Calculated properties

Task: estimate the r2SCAN result for a Ga atom (bonded to 4 O; 2.73 Å from the defect) at an O vacancy (charge +2; the missing O was bonded to 1 In and 2 Ga; nearest metals Ga at 2.4 Å, Zn at 2.7 Å, Ga at 2.7 Å, In at 2.8 Å and Zn at 2.8 Å) in amorphous InGaZnO4 (cooled at 3 K/ps) (remark: such values missed their lab check; a learned potential made the glass).
Answer: ⁷¹Ga quadrupole coupling constant (C_Q) 18.9 MHz and ηQ 0.60

Task: estimate the r2SCAN+rVV10 result for one CH4 molecule in organosilicate glass (SiCOH) with 25% of the bridging O atoms replaced by CH₂ (Si₃₂C₁₆O₄₈H₃₂ supercell) (most favorable site in one cell, center to nearest glass atom 3.17 Å before insertion, shortest contact after insertion 2.69 Å for H–H, no thermal motion) (remark: the glass is a bond-switching model).
Answer: ω_harm of the guest (highest mode, fixed host) 3130 cm⁻¹, 2nd largest harmonic wavenumber of the guest species with the host immobilized 3120 cm⁻¹, 3rd highest harmonic vibrational wavenumber of the guest in the rigid glass 3120 cm⁻¹, 4th highest harmonic frequency of the guest (host atoms fixed) 3000 cm⁻¹, 5th highest harmonic frequency of the guest (host atoms fixed) 1540 cm⁻¹ and 6th highest harmonic frequency of the guest (host atoms fixed) 1540 cm⁻¹

Q: What does r2SCAN+rVV10 give for one Ne atom in Si₂₈B₆P₄O₇₅ model of BPSG with three B and two P for every 14 Si (at one cell's bottleneck, in a ring of 5 Si, 1 B, 1 P and 7 O atoms, centred 2.25 Å from the nearest atom of the undisturbed glass, closest contact Ne to B 2.47 Å) (remark: not checked against measurements; the glass is a bond-switching model)?
A: The activation energy for permeation, from the gas phase to the top of the easiest path through the glass is 0.18 eV, the overall diffusion barrier along the optimal minimum-energy path (MEP) through the glass, referenced to the lowest-energy site is 0.34 eV and the zero-point contribution to the permeation barrier is 0.02 eV.

Task: estimate the rev-vdW-DF2//r2SCAN+rVV10 result for the reaction O-H* + Hf(MeCp)2Me2 → O-Hf(MeCp)Me2* + MeCpH (Hf(MeCp)2Me2 = dimethylbis(methylcyclopentadienyl)hafnium) at a full inhibitor layer of bis(dimethylamino)dimethylsilane (bound by SiMe2(NMe2)2 + H* → SiC4H12N* + C2H7N; 1.7 per nm²) on amorphous HfO₂ with 6.7 OH per 100 Å² of surface (simulation cell cross-section 1.19 nm²) (remark: not checked against measurements; a higher saddle may lie on the way; a surface atom is drawn up, over an unknown barrier; an unconfirmed saddle; one patch of a glass that a learned potential made).
Answer: apparent activation energy relative to the separated reactants 2.64 eV and inhibitor-induced shift in transition-state energy (inhibited minus uninhibited surface, each at its best site) 2.51 eV

Q: What does B2GP-PLYP-D3(BJ)//ωB97X-D3(BJ) give for the gas-phase dissociative ionization e⁻ + AlMe2(OEt) → AlMe(OEt)⁺ + CH3 + 2 e⁻ (remark: not checked against measurements)?
A: The thermochemical onset at 0 K is 9.70 eV.

Q: What does HSE06 on r2SCAN geometries give for an O atom (bonded to 2 In and 2 Zn; 2.96 Å from the defect) at an O vacancy holding two H (charge +2; as one H on metal and a hydroxyl; the missing O was bonded to 1 In, 1 Ga and 2 Zn; nearest metals In at 2.0 Å, Zn at 2.2 Å, Zn at 2.4 Å, Ga at 2.6 Å and Zn at 3.5 Å) in amorphous In-Ga-Zn oxide (In:Ga:Zn = 1:1:2) (remark: such values missed their lab check; a learned potential made the glass; includes a lasting rearrangement of the glass)?
A: The ¹⁷O quadrupole coupling C_Q (eQV_zz/h) is -3.14 MHz.

Task: estimate the HSE06 + Boltzmann transport with a constant mean free path result for Au₂Ba (space group P6/mmm, No. 191) (r2SCAN-optimized geometry) (remark: the same calculation in r2SCAN missed its lab check).
Answer: ordinary low-field Hall coefficient RH for B ∥ a at 295 K (negative for electrons) -8.47 ×10⁻¹⁰ m³/C, weak-field ordinary Hall constant at 295 K for a c-axis field (positive if hole-like) -4.52 ×10⁻¹⁰ m³/C and ordinary RH at 295 K (low-field limit, directional average, negative if electron-like) -7.16 ×10⁻¹⁰ m³/C

Task: estimate the RPBE on rescaled r2SCAN geometries result for a free-standing 1.76 nm thick (001) film of AsTa (space group I4₁md, No. 109) (12 atomic layers thick, inequivalent surfaces, Ta termination on top, in-plane current along the less conductive <100> direction at 300 K) (remark: not checked against measurements).
Answer: ballistic-limit G/W (chemical potential shift Δμ = -0.2 eV) 8.41 G₀/nm, ballistic-limit G/W (chemical potential shift Δμ = -0.1 eV) 7.26 G₀/nm, ballistic-limit G/W (chemical potential shift Δμ = +0.1 eV) 4.46 G₀/nm and ballistic-limit G/W (chemical potential shift Δμ = +0.2 eV) 3.74 G₀/nm

Task: estimate the r2SCAN on PBEsol geometries result for randomly placed interstitial O atoms in Al3Nb (space group I4/mmm) (D022 structure, 12.0 per 100 lattice sites).
Answer: approximate Al share of the projected DOS at the Fermi level 10 %, approximate Nb share of the projected DOS at the Fermi level 85 % and approximate O share of the projected DOS at the Fermi level 5 %

Q: What does CCSD(T)//ωB97X-D3(BJ) give for the gas-phase EI fragmentation C₃F₆ + e⁻ → [CF₂CFCF₂]⁺ + F + 2e⁻ (parent molecule: hexafluoropropene)?
A: The thermochemical onset at 0 K is 12.96 eV.

Task: estimate the PBEsol result for Te-doped polar orthorhombic ZrO₂ (Pca2₁) with Te on 6.25% of cation sites (zero pressure, one Zr₃₀Te₂O₆₄ SQS).
Answer: mean strain-clamped static permittivity, electronic plus ionic 27.4, clamped static relative permittivity along a (long axis) 24.6, ε22(0), electronic plus ionic, at fixed strain 30.2 and ε33^S (static, polar axis c) 27.4

Task: estimate the r2SCAN+rVV10 result for a supported Co_3 cluster on bare RuO₂(110) (best structure from the search, no reaction with the substrate) (remark: this method missed its lab check; rests on an intact structure that is metastable against reacting with the surface; the slab's magnetism may be an artefact).
Answer: island binding energy per atom with respect to well-separated adatoms (> 0 if bound) 0.27 eV, energy required to detach a single atom from the cluster onto the bare surface as an isolated adatom 0.60 eV and average binding energy per atom of the supported cluster, free-atom reference (positive = bound) 3.93 eV

Q: What does r2SCAN give for Cu₄MgY (space group F4̄3m, No. 216) (r2SCAN-optimized geometry)?
A: The ρ₀λ product (constant mean free path approximation) is 13.2 ×10⁻¹⁶ Ω m².

Q: What does LAK on r2SCAN geometries give for a Zn atom (bonded to 4 O at 1.89 to 2.24 Å) in Ga-Zn-O in the amorphous phase (Ga:Zn at. ratio 1:2) (defect-free quenched configuration #2) (remark: such values missed their lab check; a learned potential made the glass)?
A: The zinc-67 quadrupolar coupling C_Q is 33.0 MHz.

Q: What does RPBE//r2SCAN+rVV10 give for the reaction Cl* + H* → HCl(g) (recombinative desorption; both atoms leave one Ge atom) with both atoms from the first of two neighbouring top atoms that aren't dimerised (GeH-Cl and GeH-H) on otherwise H-covered Si(001)-2×1, with its top two layers of Ge (periodic surface cell, 2.36 nm²) (remark: not checked against measurements)?
A: The ΔE to the non-interacting products (reaction energy) is 0.73 eV, the energy of reaction to the adsorbed products (desorption not included) is 0.69 eV and the energy required to desorb the gaseous product is 0.04 eV.

Task: estimate the rev-vdW-DF2//r2SCAN+rVV10 result for ethanethiol adsorbed on Ru(0001) (clean surface) (simulation cell cross-section 1.01 nm²) (remark: this method missed its lab check on desorption).
Answer: adsorption energy of the intact molecule, negative when bound -1.69 eV

Task: estimate the HSE06 result for a phosphorus–gallium divacancy in zinc-blende GaP (most stable geometry for each charge state) (remark: not checked against measurements).
Answer: ε(0/-2) − E_VBM at ΔV/V = -1.5% (hydrostatic) 0.932 eV, ε(0/-2) − E_VBM at ΔV/V = +1.5% (hydrostatic) 1.118 eV, defect level (0/-2) above Ev with -2% biaxial strain in the (001) plane, in the energetically preferred orientation 0.740 eV, defect level (0/-2) above Ev with +2% biaxial strain in the (001) plane, in the energetically preferred orientation 1.000 eV, ε(0/-2) − E_VBM for the lowest-energy orientation under [110] uniaxial stress at -1% strain 0.901 eV and ε(0/-2) − E_VBM for the lowest-energy orientation under [110] uniaxial stress at +1% strain 1.029 eV

Q: What does optB88-vdW//rev-vdW-DF2 give for the reaction Ti(CH3CH(CH3)O)2* → Ti(CH3CH(CH3)O)* + CH3CH(CH3)O* on N/Ti-terminated TiN(100) (remark: the same calculation in rev-vdW-DF2 missed its lab check)?
A: The intrinsic activation energy of the surface step, from the adsorbed reactant is 2.09 eV.

Task: estimate the transition-state theory on rev-vdW-DF2//r2SCAN+rVV10 result for the reaction CoCp2 → C10H9Co* + H* (by C-H scission; CoCp2 = bis(cyclopentadienyl)cobalt) at a full inhibitor layer of aniline (bound by aniline → C6H6N* + ½ H2; 2.0 per nm²), less one molecule per cell, on Co(0001) (clean surface) (1.47 nm² supercell, gas pressure 10 Pa) (remark: not checked against measurements; an unconfirmed saddle; with estimated vibrations).
Answer: log10 of the surface reaction rate constant relative to the adsorbed state, k in s⁻¹, T = 250 °C 10.1

Q: What does DD-PBE0 give for hydrogen interstitial defect in amorphous In-Ga-Zn oxide of metal composition In:Ga:Zn = 5:1:3 (structure 5, 168 atoms per cell, EF = EC, μ = ½E(H₂)) (remark: a learned potential made the glass; not checked against measurements)?
A: The formation energy at the most stable site in charge state +1 is -1.34 eV, the lowest formation energy over sites at charge -1, considering only hydride configurations at -1 is 0.72 eV and the formation energy of the charge -1 defect at its most stable site as an OH group with two electrons trapped alongside is 0.07 eV.

Q: What does r2SCAN ΔSCF on r2SCAN+rVV10 geometries give for a Hf atom (in C7H11HfN; bonded to N and 5 C, and to 2 O of the surface) of the adsorbed product of the step O-Hf(C5H5)(NMe2)2* + H → O-Hf(C5H5)(NMe2)* + HNMe2 (earlier: HfCp(NMe2)3 binds at O-H and loses NMe2 as HNMe2) on α-cristobalite SiO2(101) with 4.9 single silanols per nm² (coverage 0.61 per nm²) (remark: its lab check passed, but had no case like this; its calibration, in a metal, may not carry over; the product may have lower forms; about the mean of a spin-split line; less sure for a transition metal in a compound)?
A: The Hf 4f7/2 XPS binding energy referred to the vacuum level of the surface before adsorption and calibrated to a single measured peak is 20.72 eV.

Q: What does PBEsol give for anion-substituted rock-salt Ga₀.₇₅Sc₀.₂₅N with O on 12.5% of the anion sublattice and compensating vacancies on 4.17% of the cation sublattice (zero pressure, one Ga₃₄Sc₁₂N₄₂O₆ SQS) (remark: not checked against measurements)?
A: The a-axis length is 4.293 angstrom.

Q: What does transition-state theory on HSE06-D3(BJ)//r2SCAN+rVV10 give for the reaction C3H9OSi* + H* → C3H10OSi at a full inhibitor layer of (dimethylamino)trimethylsilane (bound by SiMe3(NMe2) + H* → SiC3H9* + C2H7N; 3.0 per nm²) on hydroxylated m-ZrO₂(1̄11) surface (4.5 bridging OH/nm²) (simulation cell cross-section 1.33 nm²) (remark: r2SCAN+rVV10 missed its lab check on layers' densities and losses)?
A: The Arrhenius activation energy of the forward reaction at 250 °C is 0.49 eV, the log10(kf/s⁻¹) at 250 °C is 7.4, the Arrhenius activation energy for product desorption into the gas phase at 250 °C is 1.54 eV and the log10 of the desorption rate constant of the gaseous product in s⁻¹ at 250 °C is 4.3.

Q: What does r2SCAN ΔSCF on r2SCAN+rVV10 geometries give for a surface Cu atom (bonded to 9 Cu, and to Sb of the adsorbate; level with the adsorbate-free surface's top heavy atom) beside intact adsorbed SbCl3 on bare Cu(111) slab (coverage 1.14 × 10¹⁴ cm⁻²) (remark: its lab check passed, but had no case like this; at best metastable, as a reacted form is lower)?
A: The BE(Cu 2p3/2) relative to the Fermi edge with single-line experimental calibration is 933.11 eV, the Cu 2p3/2 core-level shift with respect to the substrate line is 0.31 eV, the initial-state contribution to the Cu 2p3/2 core-level shift relative to the substrate peak is 0.35 eV and the final-state (screening) contribution to the Cu 2p3/2 binding energy shift from the substrate line is -0.04 eV.

Task: estimate the ωB97M-V/SMD//B3LYP-D4 result for the first transition state in the aqueous oxidation of the Si-Si bond of Si(OSiH3)(SiH3)2-SiH3 (a cluster model of silicon under its native oxide) by peracetic acid (3 further explicit waters, etchant at 1 mol/L, multistep oxidation; at this point: Si-O forms and 2 H transfers).
Answer: Wiberg bond index of the Si–Si bond to the leaving group 0.95, intrinsic atomic orbital (IAO) charge on the Si center 0.52 e, IAO charge on the leaving Si 0.38 e and Wiberg bond index of the forming Si–O bond 0.25

Q: What does r2SCAN give for AlTi (space group P4/mmm, No. 123) (L10 structure, in tension along [001], other stresses relaxed) (remark: past the first instability in r2SCAN)?
A: The strain energy at 20% tensile strain is 228.6 meV atom⁻¹, the strain energy at 22.5% tensile strain is 284.5 meV atom⁻¹, the strain energy at 25% tensile strain is 344.7 meV atom⁻¹, the strain energy at 27.5% tensile strain is 408.4 meV atom⁻¹, the strain energy at 30% tensile strain is 474.6 meV atom⁻¹ and the strain energy at 32.5% tensile strain is 542.7 meV atom⁻¹.

Task: estimate the r2SCAN+rVV10 result for RuCpEt(CO)2 adsorbed on bare monoclinic WO3(001) (coverage 0.92 per nm², intact) (remark: not checked against measurements).
Answer: adsorption energy (negative if bound) -1.10 eV

Task: estimate the r2SCAN result for a Zn atom (bonded to 4 O; 2.49 Å from the defect) at an O vacancy (charge +2; the missing O was bonded to 3 In and 1 Zn; nearest metals In at 2.1 Å, Zn at 2.5 Å, In at 2.6 Å, In at 2.6 Å and In at 3.5 Å) in In-Zn-O in the amorphous phase (In:Zn at. ratio 1:1) (remark: not checked against measurements; a learned potential made the glass; includes a lasting rearrangement of the glass; without the cell's charged background, about 0.2 eV higher per unit of positive charge; with the core hole its sign may differ).
Answer: Zn 1s binding energy shift in the initial-state approximation, relative to the Zn mean in the pristine film 0.18 eV and change in the atom's initial-state Zn 1s binding energy on introducing the defect 0.16 eV

Task: estimate the transition-state theory on HSE06-D3(BJ)//r2SCAN+rVV10 result for the etch step F2(g) → F (on a further Si) + F (on its neighbour Ge and a further Si), with the surface's Ge-Si parted (the first reaction of F2 near the Si-Ge dimer bond of (*Ge)2(*GeF)SiF; Ge in place of three of the site's Si neighbours) on (2×1) Si(100) with F on every dimer atom, one each (1.18 nm^2 surface supercell) (remark: r2SCAN+rVV10 missed its lab check on barriers; another bond may react more easily).
Answer: log10(rate/s⁻¹) per free site, from the gas at 1 Torr and 25 °C 0.6, log10(rate/s⁻¹) per free site, from the gas at 1 Torr and 250 °C 1.8 and log10(rate/s⁻¹) per free site, from the gas at 1 Torr and 600 °C 2.6

Q: What does rev-vdW-DF2 give for the reaction SiF3* → SiF2* + F* on Rh(111)?
A: The stretched F-Si bond length in the TS geometry (bond breaking) is 2.49 angstrom, the magnitude of the imaginary vibrational wavenumber at the saddle point, slab kept rigid is 177 cm⁻¹, the q_Bader(ads) at the TS is -0.05 e and the zero-point energy correction to the forward activation energy is -0.04 eV.

Task: estimate the PBE0-D3(BJ)//ωB97X-D3(BJ) result for an intermediate in the mechanism of Pt(SiH₃)Cl(CO)₂ + SiH₃Cl formation from PtCl₂(CO)₂ + Si₂H₆ by vapor-phase silylation (singlet, with only the breaking Pt–Cl and forming Pt–Si bonds present among the reacting bonds) (remark: not checked against measurements).
Answer: H(298 K) − ΣH(free reactants, 298 K) -18.5 kJ mol⁻¹

Q: What does rev-vdW-DF2 give for scission of SiF₃CH₃* into SiF₂CH₃* and F* on the (011) face of PtSi terminated by Si (axes b < a < c) (remark: not checked against measurements)?
A: The surface reaction energy ΔE, each adsorbate in its own cell is -0.94 eV.